DFT results

When a Zn atom (bonded to 4 O; 2.87 Å from the defect) at interstitial H (charge +1; as a hydroxyl; nearest metals Zn at 2.5 Å, Ga at 2.6 Å, In at 2.6 Å, Zn at 2.9 Å and In at 3.1 Å) in amorphous InGaZnO4 (cooled at 270 K/ps) is calculated with DFT-r2SCAN (remark: not checked against measurements; a learned potential made the glass; without the cell's charged background, about 0.2 eV higher per unit of positive charge; with the core hole its sign may differ), the initial-state Zn 1s core-level binding energy shift relative to the Zn average in the defect-free film is 0.16 eV and the Zn 1s BE shift (initial state only, same atom, defective minus pristine) is 0.10 eV.
When the reaction SiH3OC(CH3)(CHC(CH3)(O))* → acac* + SiH3* on Sc/Si-terminated ScSi(010) (axes c < a < b) (acac: acetylacetonate) is calculated with harmonic transition-state theory on RPBE//rev-vdW-DF2 (remark: the program warned about an electronic state; a lower, chelated state may have been missed; it probably has a faster way to split), the log10 of the forward rate constant in s⁻¹ at 200 °C is 12.1, the log10 of the forward rate constant in s⁻¹ at 300 °C is 12.3 and the log10 of the forward rate constant in s⁻¹ at 400 °C is 12.5.
When a Zn atom (with a share of the trapped electrons; neighbours O at 2.00, 2.01 and 2.04 Å; nearest metal Ga at 2.36 Å; 4.55 Å from the defect) at interstitial H (charge -1; as a hydroxyl; nearest metals Ga at 2.3 Å, Ga at 2.5 Å, Ga at 2.6 Å, Zn at 3.1 Å and Zn at 3.1 Å) in amorphous Ga-Zn oxide (Ga:Zn = 1:2) is calculated with r2SCAN ΔSCF (remark: not checked against measurements; a learned potential made the glass; metals trap two of the electrons, and in HSE06 such forms are almost never as stable as charge +1; without the cell's charged background, about 0.2 eV higher per unit of positive charge), the ΔE$_{B}$(Zn 2p) with respect to the pristine-film Zn average is -0.36 eV.
When the reaction Ta(N(CH3)2)* → Ta(CH3NCH2)* + H* on N-terminated ε-TaN(10-11) is calculated with harmonic transition-state theory on RPBE//rev-vdW-DF2 (remark: the barrier may be too low, as DFT didn't follow the whole path), the log10 of the forward rate constant in s⁻¹ at 200 °C is 6.9, the log10 of the forward rate constant in s⁻¹ at 300 °C is 7.9, the log10 of the forward rate constant in s⁻¹ at 400 °C is 8.6 and the log10 of the reverse rate constant in s⁻¹ at 300 °C, per site at unit coverages is 1.6.
When a zirconium atom occupying an aluminum lattice site (ZrAl) in zincblende aluminium phosphide (q = +1, defect density 1×10²⁰ cm⁻³, without phonon-carrier scattering) is calculated with PBEsol (partly with r2SCAN force constants) + T-matrix and Boltzmann transport (remark: the same calculation in r2SCAN missed its lab check on dopants that give free carriers; from a small supercell, whose images affect the defect strongly), the phonon thermal conductivity at 300 K with the defect's mass mismatch but unchanged force constants is 45.2 W/(m K).
When gaseous Sn(SiH3)2 (name: bis(silyl)tin) is calculated with CCSD(T)//ωB97X-D3(BJ) (remark: not checked against measurements), the ionization energy without geometry relaxation is 8.33 eV, the adiabatic ionisation energy to the rearranged cation is 7.44 eV, the vertical first electron affinity is 1.75 eV, the AEA is 1.93 eV and the VDE of the anion is 2.04 eV.
We ran DFT-r2SCAN on the 84 O atoms in non-crystalline In-Zn oxide of metal composition In:Zn = 1:2 (undefected host, quenched structure no. 2) (remark: not checked against measurements; a learned potential made the glass) and found that its std dev of initial-state ΔBE(O 1s) over atomic sites is 0.32 eV, its initial-state min(E$_{B}$) − ⟨E$_{B}$⟩ for O 1s is -1.01 eV and its highest O 1s binding energy shift from the atoms' average in the initial-state approximation is 0.76 eV.
When the gas-phase dissociation GeMe(OMe)3⁻ → Ge(OMe)3 + CH3⁻ is calculated with ωB97M-V//ωB97X-D3(BJ) (remark: not checked against measurements; the ion is at best metastable), the dissociation energy (T = 0 K) is 3.00 eV.